DFT results

formula, space group, functional, result, lab value
Mo2BaTeO9, P21, r2SCAN meta-GGA, density of states effective mass for electrons 11 m_e; N_c at 300 K 9.4e+20 per cm³; energy difference between the first and second conduction bands 0.00 eV; hole effective mass 6.9 m_e; density-of-states mass m_d* for holes 8.5 m_e; valence-band effective DOS at 300 K 6.2e+20 per cm³, -
potassium iron molybdenum oxide KFeMo2O8, P-3m1, r2SCAN+U, density of states effective mass for electrons 7.2 m_e; N_c at 300 K 4.9e+20 per cm³; energy difference from the first conduction band to the next with the same spin 0.09 eV; hole effective mass 5.7 m_e; density-of-states mass m_d* for holes 9.9 m_e; valence-band effective DOS at 300 K 7.8e+20 per cm³, -
barium bismuth plutonium oxide Ba3Bi2PuO9, P-3m1, r2SCAN meta-GGA, density of states effective mass for electrons 12 m_e; N_c at 300 K 1e+21 per cm³; energy difference from the first conduction band to the next with the same spin 0.00 eV; hole effective mass 0.93 m_e; density-of-states mass m_d* for holes 1.3 m_e; valence-band effective DOS at 300 K 3.9e+19 per cm³, -
Cs2LiNbSe4, Fddd, r2SCAN+rVV10, density of states effective mass for electrons 1.2 m_e; N_c at 300 K 3.5e+19 per cm³; energy difference between the first and second conduction bands 0.12 eV; hole effective mass 1.9 m_e; density-of-states mass m_d* for holes 3.4 m_e; valence-band effective DOS at 300 K 1.6e+20 per cm³, -
GaPSeS3, P1, r2SCAN meta-GGA, density of states effective mass for electrons 1.1 m_e; N_c at 300 K 2.7e+19 per cm³; energy difference between the first and second conduction bands 0.65 eV; hole effective mass 0.99 m_e; density-of-states mass m_d* for holes 0.99 m_e; valence-band effective DOS at 300 K 2.5e+19 per cm³, -
TeSe2, P-3m1, r2SCAN+rVV10, density of states effective mass for electrons 0.086 m_e; N_c at 300 K 6.4e+17 per cm³; energy difference between the first and second conduction bands 0.77 eV; hole effective mass 0.34 m_e; density-of-states mass m_d* for holes 1.3 m_e; valence-band effective DOS at 300 K 3.5e+19 per cm³, -
half-Heusler PtScSb, -, r2SCAN meta-GGA, density of states effective mass for electrons 2.8 m_e; N_c at 300 K 1.2e+20 per cm³; energy difference between the first and second conduction bands 0.77 eV; hole effective mass 0.35 m_e; density-of-states mass m_d* for holes 1.2 m_e; valence-band effective DOS at 300 K 3.4e+19 per cm³, -
yttrium molybdenum oxide Y2MoO6, I41/acd, r2SCAN meta-GGA, density of states effective mass for electrons 5.2 m_e; N_c at 300 K 3e+20 per cm³; energy difference between the first and second conduction bands 0.00 eV; hole effective mass 2.0 m_e; density-of-states mass m_d* for holes 8.9 m_e; valence-band effective DOS at 300 K 6.6e+20 per cm³, -
strontium niobium oxide Sr6Nb2O11, P1, r2SCAN meta-GGA, density of states effective mass for electrons 1.6 m_e; N_c at 300 K 5.2e+19 per cm³; energy difference between the first and second conduction bands 0.01 eV; hole effective mass 8.3 m_e; density-of-states mass m_d* for holes 9.8 m_e; valence-band effective DOS at 300 K 7.7e+20 per cm³, -
C8H7F3O6PbS, P-1, r2SCAN+rVV10, density of states effective mass for electrons 4.0 m_e; N_c at 300 K 2e+20 per cm³; energy difference between the first and second conduction bands 0.02 eV; hole effective mass 10 m_e; density-of-states mass m_d* for holes 8.3 m_e; valence-band effective DOS at 300 K 6e+20 per cm³, -
strontium titanium niobium oxide Sr4Ti3Nb2O15, R-3m, r2SCAN meta-GGA, density of states effective mass for electrons 1.7 m_e; N_c at 300 K 5.5e+19 per cm³; energy difference between the first and second conduction bands 0.00 eV; hole effective mass 2.3 m_e; density-of-states mass m_d* for holes 4.4 m_e; valence-band effective DOS at 300 K 2.3e+20 per cm³, -
Eu2TeI2, R-3m, r2SCAN+rVV10, density of states effective mass for electrons 1.7 m_e; N_c at 300 K 5.5e+19 per cm³; energy difference from the first conduction band to the next with the same spin 1.34 eV; ΔE from CBM to opposite-spin CBM 0.46 eV; hole effective mass 5.5 m_e; density-of-states mass m_d* for holes 5.2 m_e, -
calcium yttrium niobium oxide Ca2YNbO6, C2/m, r2SCAN meta-GGA, density of states effective mass for electrons 1.2 m_e; N_c at 300 K 3.3e+19 per cm³; energy difference between the first and second conduction bands 0.30 eV; hole effective mass 4.1 m_e; density-of-states mass m_d* for holes 5.2 m_e; valence-band effective DOS at 300 K 3e+20 per cm³, -
Cu9O2(SeO3)4Cl6, C2/m, r2SCAN meta-GGA, density of states effective mass for electrons 3.0 m_e; N_c at 300 K 1.3e+20 per cm³; energy difference from the first conduction band to the next with the same spin 0.17 eV; hole effective mass 3.8 m_e; density-of-states mass m_d* for holes 6.5 m_e; valence-band effective DOS at 300 K 4.2e+20 per cm³, -
C10H6Br2, Pnma, r2SCAN+rVV10, density of states effective mass for electrons 4.4 m_e; N_c at 300 K 2.3e+20 per cm³; energy difference between the first and second conduction bands 0.00 eV; hole effective mass 5.5 m_e; density-of-states mass m_d* for holes 4.5 m_e; valence-band effective DOS at 300 K 2.4e+20 per cm³, -
yttrium gallium selenide YGaSe2, R-3m, r2SCAN+rVV10, density of states effective mass for electrons 1.7 m_e; N_c at 300 K 5.5e+19 per cm³; energy difference between the first and second conduction bands 0.79 eV; hole effective mass 0.22 m_e; density-of-states mass m_d* for holes 0.21 m_e; valence-band effective DOS at 300 K 2.4e+18 per cm³, -
LiAsTeO6, P-31c, r2SCAN meta-GGA, density of states effective mass for electrons 0.50 m_e; N_c at 300 K 8.9e+18 per cm³; energy difference between the first and second conduction bands 0.61 eV; hole effective mass 4.7 m_e; density-of-states mass m_d* for holes 8.4 m_e; valence-band effective DOS at 300 K 6.1e+20 per cm³, -
Rb2ZrO3, Cmcm, r2SCAN meta-GGA, density of states effective mass for electrons 0.47 m_e; N_c at 300 K 8.1e+18 per cm³; energy difference between the first and second conduction bands 0.91 eV; hole effective mass 2.3 m_e; density-of-states mass m_d* for holes 3.6 m_e; valence-band effective DOS at 300 K 1.7e+20 per cm³, -
lead selenide PbSe, Cm, r2SCAN+rVV10, density of states effective mass for electrons 0.60 m_e; N_c at 300 K 1.2e+19 per cm³; energy difference between the first and second conduction bands 0.48 eV; hole effective mass 0.52 m_e; density-of-states mass m_d* for holes 2.4 m_e; valence-band effective DOS at 300 K 9.3e+19 per cm³, PbSe (Fm-3m): hole mass = 0.34 m_e (300 K)
Rb3KU2Te6, C2/m, r2SCAN+rVV10, density of states effective mass for electrons 8.9 m_e; N_c at 300 K 6.7e+20 per cm³; energy difference from the first conduction band to the next with the same spin 0.24 eV; hole effective mass 1.8 m_e; density-of-states mass m_d* for holes 3.4 m_e; valence-band effective DOS at 300 K 1.6e+20 per cm³, -
Sc6SeO12, R-3, r2SCAN meta-GGA, density of states effective mass for electrons 2.1 m_e; N_c at 300 K 7.5e+19 per cm³; energy difference between the first and second conduction bands 1.58 eV; hole effective mass 5.3 m_e; density-of-states mass m_d* for holes 17 m_e; valence-band effective DOS at 300 K 1.8e+21 per cm³, -
C8H2Cl2N2O2, Pnma, r2SCAN+rVV10, density of states effective mass for electrons 2.2 m_e; N_c at 300 K 8e+19 per cm³; energy difference between the first and second conduction bands 0.00 eV; hole effective mass 7.0 m_e; density-of-states mass m_d* for holes 6.1 m_e; valence-band effective DOS at 300 K 3.8e+20 per cm³, -
cesium potassium zirconium chloride Cs2KZrCl6, Fm-3m, r2SCAN+rVV10, density of states effective mass for electrons 2.4 m_e; N_c at 300 K 9.5e+19 per cm³; energy difference from the first conduction band to the next with the same spin 0.00 eV; ΔE from CBM to opposite-spin CBM 0.37 eV; hole effective mass 9.8 m_e; density-of-states mass m_d* for holes 10 m_e, -
C9H9N5O, P-1, r2SCAN+rVV10, density of states effective mass for electrons 5.3 m_e; N_c at 300 K 3e+20 per cm³; energy difference between the first and second conduction bands 0.29 eV; hole effective mass 11 m_e; density-of-states mass m_d* for holes 8.5 m_e; valence-band effective DOS at 300 K 6.2e+20 per cm³, -
Ba2OSe, Cmc21, r2SCAN+rVV10, density of states effective mass for electrons 0.46 m_e; N_c at 300 K 7.9e+18 per cm³; energy difference between the first and second conduction bands 0.88 eV; hole effective mass 2.2 m_e; density-of-states mass m_d* for holes 3.0 m_e; valence-band effective DOS at 300 K 1.3e+20 per cm³, -
potassium erbium bismuth sulfide K3ErBi2S6, C2/m, r2SCAN+rVV10, density of states effective mass for electrons 1.1 m_e; N_c at 300 K 3.1e+19 per cm³; energy difference between the first and second conduction bands 0.98 eV; hole effective mass 0.99 m_e; density-of-states mass m_d* for holes 6.8 m_e; valence-band effective DOS at 300 K 4.5e+20 per cm³, -
ZnZr2F11, C2/c, r2SCAN meta-GGA, density of states effective mass for electrons 22 m_e; N_c at 300 K 2.5e+21 per cm³; energy difference from the first conduction band to the next with the same spin 0.00 eV; hole effective mass 13 m_e; density-of-states mass m_d* for holes 19 m_e; valence-band effective DOS at 300 K 2.1e+21 per cm³, -
LiH2PO4, Pna21, r2SCAN meta-GGA, density of states effective mass for electrons 0.56 m_e; N_c at 300 K 1e+19 per cm³; energy difference between the first and second conduction bands 2.23 eV; hole effective mass 5.1 m_e; density-of-states mass m_d* for holes 11 m_e; valence-band effective DOS at 300 K 9.4e+20 per cm³, -
C14H15IO4S, P-1, r2SCAN+rVV10, density of states effective mass for electrons 4.2 m_e; N_c at 300 K 2.2e+20 per cm³; energy difference between the first and second conduction bands 0.05 eV; hole effective mass 7.5 m_e; density-of-states mass m_d* for holes 6.8 m_e; valence-band effective DOS at 300 K 4.4e+20 per cm³, -
CsPbNiF6, P312, r2SCAN+U, density of states effective mass for electrons 3.3 m_e; N_c at 300 K 1.5e+20 per cm³; energy difference from the first conduction band to the next with the same spin 3.70 eV; hole effective mass 7.7 m_e; density-of-states mass m_d* for holes 11 m_e; valence-band effective DOS at 300 K 8.8e+20 per cm³, -
uranium molybdenum oxide UMoO5, C2/c, r2SCAN+U, density of states effective mass for electrons 4.4 m_e; N_c at 300 K 2.3e+20 per cm³; energy difference from the first conduction band to the next with the same spin 0.00 eV; ΔE from CBM to opposite-spin CBM 0.25 eV; hole effective mass 0.74 m_e; density-of-states mass m_d* for holes 2.2 m_e, -
Na5BiP4O14, P-1, r2SCAN meta-GGA, density of states effective mass for electrons 3.0 m_e; N_c at 300 K 1.3e+20 per cm³; energy difference between the first and second conduction bands 0.42 eV; hole effective mass 15 m_e; density-of-states mass m_d* for holes 15 m_e; valence-band effective DOS at 300 K 1.4e+21 per cm³, -